Simulation summary

Within r2SCAN+rVV10, a C atom (bonded to H and 2 C, and to Ru of the surface; one of 4 alike) of intact adsorbed benzotriazole on pristine Ru(0001) (adsorbed at an areal density of 0.99/nm²) is found to have a carbon–hydrogen bond length of 1.09 Å, a length of the shortest carbon–carbon bond of 1.44 Å, a longest C–C bond length of 1.47 Å, an adsorbate–surface C–Ru bond length of 2.20 Å and a height above the topmost non-hydrogen atom of the adsorbate-free surface of 2.1 Å. Within r2SCAN, an O atom (bonded to 1 Ga and 3 Zn; 3.77 Å from the defect) at an O vacancy (charge 0; the missing O was bonded to 2 In, 1 Ga and 1 Zn; nearest metals In at 1.8 Å, Zn at 1.9 Å, Ga at 2.2 Å, In at 2.7 Å and Zn at 3.2 Å) in glassy InGaZnO$_4$ (remark: such values missed their lab check; a learned potential made the glass) is found to have a ¹⁷O quadrupolar coupling constant C_Q of 4.86 MHz and an electric field gradient asymmetry parameter of 0.61. a free-standing (001) film of 8 cation layers cut from tetragonal (P42/nmc) ZrO2 (indexed on a 3.6 × 3.6 × 5.2 Å cell, with 2 × (O replaced by 2 F) on each face per 26 Å² cell) was studied in r2SCAN+rVV10 (remark: not checked against measurements; the film left that phase as it relaxed, and what it became depends on the search), where its ⟨d$_M$–F⟩ for surface μ_2-F equals 2.14 Å and its Bader partial charge averaged over surface fluorine atoms bridging 2 cations equals -0.74 e. A substitutional Y impurity at the Al site (YAl) in corundum (Al$_2$O$_3$) (charge +1, spin 1/2, about C1 symmetry, nucleus: O with 3 Al at 1.88 to 1.99 Å, with the most spin) was studied in HSE06, where its integrated p spin density inside the atomic PAW sphere equals 0.550 electrons. one Ru atom on a free-standing octahedral (1T) HfS$_2$ monolayer missing one S atom from the upper face and a nearest S atom from the lower face was studied in rev-vdW-DF2 on r2SCAN+rVV10 geometries (remark: the same calculation in r2SCAN+rVV10 missed its lab check), where its −ΔE$_{ads}$ at the most stable site, relative to the free atom equals 6.84 eV, its saddle-point energy for passing through, measured from the free-atom limit equals -5.50 eV, its energy at the global minimum site vs. adatom on the pristine sheet equals -1.88 eV and its energy at the through-sheet saddle point with respect to an adatom on the defect-free sheet equals -0.54 eV. the MoOCl$_4$···BH$_3$ reactant complex on the gas-phase addition pathway to MoH(BH$_2$O)Cl$_4$ (in the singlet electronic state) was studied in r2SCAN-D4//ωB97X-D3(BJ) (remark: not checked against measurements), where its H − H(separated reactants) at 298 K equals -42.7 kJ/mol. hexagonal aluminum nitride AlN [#186] (WZ structure, constant hydrostatic P = 8 GPa, (0001)[1$\bar{1}$00] shear loading, other σ$_{ij}$ relaxed, stress and strain referenced to the unsheared crystal at P) was studied in r2SCAN, where its Cauchy shear stress at 21% shear strain equals 19.6 GPa, its Cauchy shear stress at 24.5% shear strain equals 20.7 GPa, its Cauchy shear stress at 28% shear strain equals 20.9 GPa and its Cauchy shear stress at 31.5% shear strain equals 20.2 GPa. the 180° domain wall on (010) in polar orthorhombic (Pca21) Hf$_{0.5}$Zr$_{0.5}$O$_2$ (with the tetragonal pattern reversed and the polar layers in register, which is locally Pbca, cations ordered in planes that alternate along c, at +1% biaxial strain across the polar axis) was studied in LDA on r2SCAN+rVV10 geometries (remark: not checked against measurements), where its domain wall formation energy (DWE) equals -18.1 mJ/m² and its collective domain-wall motion barrier (one step, O crossing the cation plane) equals 225.8 mJ/m². The reaction H(g) → H(surface) on Ir(111) + 7.9 H/nm² (adsorbed on the bare surface) (0.76 nm^2 surface supercell) was studied in rev-vdW-DF2//r2SCAN+rVV10 (remark: r2SCAN+rVV10 missed its lab check), where its avg. reaction energy, zero to current coverage equals -2.88 eV. the gas-phase dissociative ionization e⁻ + SnH3Me → SnH2Me + H⁺ + 2 e⁻ was studied in r2SCAN-D4//ωB97X-D3(BJ) (remark: not checked against measurements), where its thermochemical threshold at 0 K equals 16.72 eV. Within HSE06, N substituting for O in an orthorhombic Hf$_{0.5}$Zr$_{0.5}$O$_2$ stack between TiN(111) electrodes with 5.6 nm⁻² excess O (host: orthorhombic Hf$_{0.5}$Zr$_{0.5}$O$_2$, site coordination: 2 Hf + 1 Zr, distance from electrode surface plane: 6.3 Å at interface 1, density: 6.3×10¹³ cm⁻²) (remark: one site in one model; the defect moves or rebonds away from this site; run without spin; not checked against measurements) is found to have a formation energy with the electron reservoir at the electrode Fermi level and N$_2$ and O$_2$ molecules as the atomic reservoirs of 2.23 eV. Within RPBE//rev-vdW-DF2, Ir(CH$_3$C(CH$_2$)CH$_3$)F$_5$ on Al/Ir-terminated IrAl(110) (remark: the same calculation in rev-vdW-DF2 missed its lab check) is found to have an E$_f$ (vs. Ir(s), CH$_4$(g), HF(g), H$_2$(g)) of 5.49 eV. Within optB88-vdW//r2SCAN+rVV10, the reaction [C4H10O3P]H* + MoO2Cl2 → [C4H10O3P]MoOCl2(OH)* at a full inhibitor layer of butylphosphonic acid (bound by BuPO3H2 → PC4H10O3* + ½ H2; 5.4 per nm²) on bare W(110) surface (simulation cell cross-section 1.48 nm²) (remark: not checked against measurements; the adsorbed precursor is ionized, so this holds only at about one per cell) is found to have an energy barrier with respect to the adsorbed state of 0.83 eV. A surface O atom (bonded to Si, and to Ta of the adsorbate; level with the adsorbate-free surface's top heavy atom) beside reacted Ta(NMe2)5 (turned into C10H31N5Ta (with H from the slab, on O)) on OH-terminated α-cristobalite SiO$_2$(101) bearing 4.9 single Si–OH groups per square nanometer (adsorbed at an areal density of 0.61/nm²) was studied in HSE06 ΔSCF on r2SCAN+rVV10 geometries (remark: its lab check passed, but had no case like this; other products may be lower), where its E$_B$(O 1s) (adsorbate-free surface E$_{vac}$ = 0, calibrated to one experimental line) equals 536.31 eV and its O 1s chemical shift referenced to the substrate's own O 1s line equals -1.64 eV. Within scalar-relativistic Hartree-Fock, the Se–Hg pair (neutral atoms, isolated) (lowest-lying state found, central collision (b = 0), energy in the centre-of-mass frame) (remark: not checked against measurements) is found to have a distance of closest approach r$_0$ at E = 1000 eV of 0.698 Å and a distance of closest approach r$_0$ at E = 3000 eV of 0.512 Å. Within HSE06-D3(BJ)//r2SCAN+rVV10, the reaction HfCl4 → HfCl3* + Cl* on hydroxylated hexagonal La$_2$O$_3$(0001) slab with a surface OH concentration of 10.0 nm⁻² (simulation cell cross-section 1.20 nm²) (remark: r2SCAN+rVV10 missed its lab check on barriers; includes a rearrangement of the surface; other bonds change too; the slab has a lower form; the surface has many forms, and lower ones may exist) is found to have an energy barrier with respect to the adsorbed state of 0.69 eV. A vacancy of Si next to interstitial H in 4H-SiC [P63mc] (4H polytype, charge -3, on the Si site with 4 C at 1.88 to 1.89 Å, atom: Si with 4 C at 1.78 to 1.91 Å, 3.0 Å from the defect) was studied in HSE06 ΔSCF on r2SCAN geometries (remark: such values missed their lab check; the frozen core may make Si's shifts 10 to 20% too large), where its Si 2p core-level shift relative to the same site in the perfect crystal equals -1.59 eV and its Si 2p core-level binding energy shift relative to the average over Si sites in the perfect crystal equals -1.57 eV. Within HSE06 on r2SCAN+rVV10 geometries, Sc substituting for Al paired with O substituting for N at the 180° domain wall on (10$\bar{1}$0) in wurtzite AlN (IDB* inversion domain boundary, zigzag, net defect charge +1e, x, y, z = (0.333, 0.667, 0) and (-0.333, 0.333, 0) in the nonpolar parent phase, one defect in every 93 Å² of boundary) (remark: not checked against measurements; uncorrected for its images' field, which can attract the wall) is found to have a binding energy of the defect to the domain wall, positive for attraction of 0.207 eV and an abs(ΔE) between the two domains of 0.000 eV. Within scalar-relativistic ωB97M-V, an isolated pair of neutral Cr and Co atoms (lowest electronic state found, relative to the separate atoms) (remark: not checked against measurements) is found to have a potential energy of interaction with the atoms 0.2 Å apart of 11785.6 eV, a potential energy of interaction with the atoms 0.25 Å apart of 7142.0 eV, a potential energy of interaction with the atoms 0.3 Å apart of 4580.7 eV, a potential energy of interaction with the atoms 0.35 Å apart of 3102.5 eV, a potential energy of interaction with the atoms 0.4 Å apart of 2199.0 eV and a potential energy of interaction with the atoms 0.45 Å apart of 1570.7 eV. The band of the less bonded N-H stretch of hydrogen-bonded NH2 bonded to Mo and Si (one mode per cell) at the reacting site after the step Mo(CO)6 → Mo(CO)5* + CO on β-Si$_3$N$_4$(0001) with NH$_2$ and NH coverages of 6.0 and 6.0 nm⁻² (supercell cross-section 1.5 nm²) was studied in PBEsol (remark: not checked against measurements; the product may have lower forms), where its surface-normal component of the infrared intensity per cell equals 7.4 km/mol. Within HSE06, the O self-interstitial (O$_{i}$) in zinc oxide ZnO (charge +1, spin 1/2, about C1 symmetry, nucleus: O with 4 Zn at 1.92 to 1.99 Å, 2.82 Å from the atom with the most spin, mean of 2 alike) is found to have an integrated p spin density inside the atomic PAW sphere of 0.021 electrons. The reaction MoO2Cl2 → MoO2Cl2* (between the inhibitors) at a full inhibitor layer of butanal (bound by butanal → C4H7O* + ½ H2; 5.9 per nm²) on bare Mo(110) surface (1.54 nm² supercell, gas pressure 10 Pa) was studied in transition-state theory on r2SCAN+rVV10 (remark: not checked against measurements; from a constrained structure, not a true saddle; other bonds change too; the adsorbed precursor is ionized, so this holds only at about one per cell; the top may be a constrained point on the way into the layer; with estimated vibrations), where its log₁₀ of the net reaction rate per surface site (s⁻¹) at 250 °C, side reactions ignored equals -6.5, its log₁₀ of the net reaction rate per surface site (s⁻¹) at 400 °C, side reactions ignored equals -5.3 and its log₁₀ of the net reaction rate per surface site (s⁻¹) at 550 °C, side reactions ignored equals -4.4. the gas-phase dissociation Hf(CF3)(OMe)3 → Hf(CF3)(OMe)2 + OCH3 was studied in B2GP-PLYP-D3(BJ)//ωB97X-D3(BJ) (remark: not checked against measurements), where its bond cleavage energy at 0 K equals 5.54 eV. CH$_3$N(CH$_3$)NH* → N(CH$_3$)$_2$* + NH* on N/Ti-terminated TiN(100) was studied in optB88-vdW//rev-vdW-DF2 (remark: not checked against measurements), where its energy change of the surface reaction, each species adsorbed on its own equals -0.56 eV.